Compound & Symmetry & Functional & Bulk modulus B [GPa] \\
\hline
Ta$_2$Be$_3$ & Cmcm & DFT (r2SCAN) & 185 \\